First-principles data

Within r²SCAN+SOC, the TiTa₂Ru₄Al(112̄0) surface (R3̄m) (thickness t = 6.5 Å) is found to have a density of states within about 0.2 eV of the Fermi energy of 0.719 states/eV per atom.
Within DFT-r2SCAN, the La₃ZnN(112̄0) surface (R3̄c) (thickness t = 7.0 Å) is found to have a density of states within about 0.2 eV of the Fermi energy of 0.674 states/eV per atom.
Within DFT-PBEsol, the MgAgSn(110) surface (F4̄3m) (thickness t = 4.6 Å) (remark: doubtful) is found to have a density of states within about 0.2 eV of the Fermi energy of 0.561 states/eV per atom.
the Ta₅Mo₄Pt(101) surface (P4/mmm) (thickness t = 9.5 Å) was studied in HISS, where its density of states within about 0.2 eV of the Fermi energy equals 0.610 states/eV per atom.
Within rev-vdW-DF2, Ta₃Te₂ (I4/mmm) is found to have a density of states within about 0.2 eV of the Fermi energy of 0.499 states/eV per atom.
Within optB88-vdW, the Ti₆Ru₅Ir(001) surface (Immm) (thickness t = 12.9 Å) is found to have a density of states within about 0.2 eV of the Fermi energy of 0.649 states/eV per atom.
the Ti₂Al(100) surface (Pnma) (thickness t = 10.2 Å) was studied in MS-B86bl, where its density of states within about 0.2 eV of the Fermi energy equals 1.023 states/eV per atom.
A (100) film of Au2Cu8Ge (about 13 Å thick (on the ordered crystal's own axes), with Hg for the outermost Au) was studied in DFT (LDA), where its density of states within about 0.2 eV of the Fermi energy equals 0.365 states/eV per atom.
Within DFT-HSE06, a (110) film of TiRu2Ge (about 8 Å thick, with Si for the outermost Ge) is found to have a density of states within about 0.2 eV of the Fermi energy of 0.293 states/eV per atom.
Within DFT-HSE06, the TiPd₇Cu₄(101̄0) surface (P3̄m1) (thickness t = 7.4 Å) is found to have a density of states within about 0.2 eV of the Fermi energy of 0.318 states/eV per atom.
the Hf₂WIrO₈(100) surface (Cmm2) (thickness t = 10.2 Å) was studied in r²SCAN-L, where its density of states within about 0.2 eV of the Fermi energy equals 0.407 states/eV per atom.
Pt₅Al (P6̄2m) was studied in HSE12, where its density of states within about 0.2 eV of the Fermi energy equals 0.585 states/eV per atom.
Within TM, the CaY₂Pd(110) surface (P4/mmm) (thickness t = 10.0 Å) (remark: doubtful) is found to have a density of states within about 0.2 eV of the Fermi energy of 1.034 states/eV per atom.
Within DFT-HSE06, the AuAl(010) surface (Pnma) (thickness t = 3.5 Å) (remark: doubtful) is found to have a density of states within about 0.2 eV of the Fermi energy of 0.357 states/eV per atom.
Within BEEF-vdW, the Ni₃Sn₂Sb(110) surface (Cmcm) (thickness t = 17.7 Å) is found to have a density of states within about 0.2 eV of the Fermi energy of 0.572 states/eV per atom.
Within DFT-HSE06, RhCo (P4mm) is found to have a density of states within about 0.2 eV of the Fermi energy of 0.549 states/eV per atom, a spin polarization around the Fermi energy of -50.12 % and a largest single-site spin moment (m_max) of 2.273 Bohr magnetons.
Within DFT-r2SCAN, the (001) surface of RuRh5Al6 (Immm) (12.6 Å film) is found to have a density of states within about 0.2 eV of the Fermi energy of 0.332 states/eV per atom.
Within DFT-HSE06, the (100) surface of BaPt2Al2 (I4/mmm) (8.5 Å film) (remark: doubtful) is found to have a density of states within about 0.2 eV of the Fermi energy of 0.378 states/eV per atom.
ZrTiB₄ (P6/mmm) was studied in GAM, where its density of states within about 0.2 eV of the Fermi energy equals 0.118 states/eV per atom.
The (100) surface of HfZrAg (I4mm) (8.0 Å film) was studied in DFT-PBEsol, where its density of states within about 0.2 eV of the Fermi energy equals 1.041 states/eV per atom.
the MoIr₂(100) surface (Pnma) (thickness t = 9.5 Å) was studied in DFT-r2SCAN, where its density of states within about 0.2 eV of the Fermi energy equals 0.882 states/eV per atom.
the hexagonal close-packed Ti(101̄1) surface (thickness t = 15.4 Å) was studied in DFT-PBEsol, where its density of states within about 0.2 eV of the Fermi energy equals 1.487 states/eV per atom.
Within DFT-HSE06, Zr₂Ni₂Sb (P4/mbm) is found to have a density of states within about 0.2 eV of the Fermi energy of 0.313 states/eV per atom.
the YFe₄Si₂(100) surface (P4₂/mnm) (thickness t = 7.0 Å) was studied in DFT-r2SCAN, where its density of states within about 0.2 eV of the Fermi energy equals 0.514 states/eV per atom, its spin polarization around the Fermi energy equals -22.03 % and its largest single-site spin moment (m_max) equals 2.932 Bohr magnetons.
A sheet of Hf₂NbSnS₈ (P2/m) (1-layer-thick film) was studied in rev-vdW-DF2, where its density of states within about 0.2 eV of the Fermi energy equals 0.284 states/eV per atom.
the Nb₃Ru(001) surface (Cmcm) (thickness t = 6.8 Å) was studied in MS-B86bl, where its density of states within about 0.2 eV of the Fermi energy equals 0.975 states/eV per atom.
Within HISS, the NaCl-type ThN(001) surface (thickness t = 12.8 Å) is found to have a density of states within about 0.2 eV of the Fermi energy of 0.364 states/eV per atom.
the Ca₂PtAu(010) surface (P2₁/m) (thickness t = 6.6 Å) was studied in DFT-PBEsol, where its density of states within about 0.2 eV of the Fermi energy equals 0.480 states/eV per atom.
the Zr₃RuO(110) surface (Cmcm) (thickness t = 9.4 Å) was studied in DFT-r2SCAN, where its density of states within about 0.2 eV of the Fermi energy equals 0.761 states/eV per atom.
Within DFT-r2SCAN, Pt4GaSn (P4/mmm) is found to have a density of states within about 0.2 eV of the Fermi energy of 0.337 states/eV per atom.
inverse Heusler Mn₂FeGa (F4̄3m) was studied in DFT-r2SCAN, where its density of states within about 0.2 eV of the Fermi energy equals 0.585 states/eV per atom, its Fermi velocity averaged over the Fermi surface equals 2.158 10⁵ m/s, its spin polarization around the Fermi energy equals 53.97 % and its largest single-site spin moment (m_max) equals 3.124 Bohr magnetons.
Within r²SCAN+rVV10, the (110) surface of NbFeIrAl (F-43m) (6.4 Å film) is found to have a density of states within about 0.2 eV of the Fermi energy of 0.629 states/eV per atom, a spin polarization around the Fermi energy of -13.60 % and a largest single-site spin moment (m_max) of 2.674 Bohr magnetons.